formula, system, theory, remark, result
clean Cu(111), "P atom (bonded to 3 N, and to Cu of the surface) of intact adsorbed P(NMe2)3, at a coverage of 1.14/nm²", r²SCAN ΔSCF on r²SCAN+rVV10 geometries, "its lab check passed, but had no case like this", BE(P 2p3/2) relative to the Fermi edge with single-line experimental calibration 132.05 eV
α-cristobalite SiO2(101) with 4.9 single silanols per nm², "P atom (in a molecule with no bond to the surface; bonded to 3 C) of intact adsorbed PEt3, coverage 0.61 per nm²", PBEsol ΔSCF on r²SCAN+rVV10 geometries, "its lab check passed, but had no case like this", "P 2p3/2 core ionization energy (relative to the vacuum level of the surface with no adsorbate, calibrated using one experimental peak) 135.64 eV"